{"compound": "ZrNi3Ge2Si2", "space_group": "Pm", "method": "mBEEF", "remark": "doubtful: it includes the strain energy of another functional's geometry", "formation energy from the elements [eV per atom]": -0.36}
{"compound": "Hf4CoNi3Si4", "space_group": "Pm", "method": "mBEEF", "remark": "doubtful: it includes the strain energy of another functional's geometry", "formation energy from the elements [eV per atom]": -0.84}
{"compound": "RhCu7", "space_group": "P-6m2", "method": "DFT (LDA)", "remark": "doubtful: it includes the strain energy of another functional's geometry", "formation energy from the elements [eV per atom]": 0.29}
{"compound": "K2CeF6", "space_group": "P-62m", "method": "DFT (PBEsol)", "formation energy from the elements [eV per atom]": -3.38}
{"compound": "Ti3NbFe", "space_group": "C2/m", "method": "DFT (PBEsol)", "formation energy from the elements [eV per atom]": -0.14}
{"compound": "CoPt2PdSi4", "space_group": "Pm", "method": "DFT (PBEsol)", "formation energy from the elements [eV per atom]": -0.71}
{"compound": "Hf4TiTa", "space_group": "Amm2", "method": "WC", "remark": "doubtful: it includes the strain energy of another functional's geometry", "formation energy from the elements [eV per atom]": 0.16}
{"compound": "SrCuSF", "space_group": "P4/nmm", "method": "DFT (LDA)", "remark": "doubtful: it includes the strain energy of another functional's geometry", "formation energy from the elements [eV per atom]": -2.29}
{"compound": "BiSc3O6", "space_group": "R-3", "method": "hybrid DFT (HSE06)", "formation energy from the elements [eV per atom]": -2.98}
{"compound": "Hf3Ru4Al", "space_group": "R-3m", "method": "rev-vdW-DF2", "remark": "doubtful: it includes the strain energy of another functional's geometry", "formation energy from the elements [eV per atom]": -0.78}
{"compound": "Hg2Mg5S7", "space_group": "I-4m2", "method": "DFT (PBEsol)", "formation energy from the elements [eV per atom]": -1.07}
{"compound": "Fe3Co", "space_group": "P2/m", "method": "BEEF-vdW", "formation energy from the elements [eV per atom]": -0.05}
{"compound": "TaNb3W2Mo6", "space_group": "Immm", "method": "LAK", "remark": "doubtful: it includes the strain energy of another functional's geometry", "formation energy from the elements [eV per atom]": -0.03}
{"compound": "PbTiAs2O8", "space_group": "P-3", "method": "DFT (PBEsol)", "formation energy from the elements [eV per atom]": -1.67}
{"compound": "Ir4Sb4TeS3", "space_group": "R3", "method": "hybrid DFT (HSE06)", "formation energy from the elements [eV per atom]": -0.62}
{"compound": "Ga6Se5S", "space_group": "P3m1", "method": "r²SCAN+D3(BJ)", "formation energy from the elements [eV per atom]": -0.70}
{"compound": "VCuIn2", "space_group": "P4/mmm", "method": "N12", "formation energy from the elements [eV per atom]": 0.11}
{"compound": "Cs2MgPb", "space_group": "Cmcm", "method": "PBEsol+D3(BJ)", "remark": "doubtful: it includes the strain energy of another functional's geometry", "formation energy from the elements [eV per atom]": -0.13}
{"compound": "LuPtC2", "space_group": "P4/nmm", "method": "AM05", "remark": "doubtful: it includes the strain energy of another functional's geometry", "formation energy from the elements [eV per atom]": -0.07}
{"compound": "Re3S4Te2", "space_group": "P3m1", "method": "SCAN+rVV10", "formation energy from the elements [eV per atom]": -0.10}
{"compound": "SnMg2F6", "space_group": "P-62m", "method": "SevenNet-0 (machine-learned potential)", "formation energy from the elements [eV per atom]": -2.96}
{"compound": "PtSnMoSe6", "space_group": "P3m1", "method": "MS-PBEl", "remark": "doubtful: it includes the strain energy of another functional's geometry", "formation energy from the elements [eV per atom]": -0.26}
{"compound": "Y2CI2", "space_group": "P-3m1", "method": "SevenNet-l3i5+D3(BJ) (machine-learned potential)", "formation energy from the elements [eV per atom]": -1.22}
{"compound": "Lu2AsTe", "space_group": "P6_3/mmc", "method": "hybrid DFT (HSE06)", "formation energy from the elements [eV per atom]": -1.60}